## monoclinic ZrO₂, Al substitutional on Zr (AlZr), charge 0, spin 1/2, about C1 symmetry, nucleus: Zr with 7 O at 2.05 to 2.32 Å, 2.32 Å from the atom with the most spin
HSE06 results
remark: a lower, rearranged state exists; the isotropic part is numerically unsure by about 3 MHz; the isotropic part lacks core polarization
isotropic ⁹¹Zr hyperfine coupling a: 8.63 MHz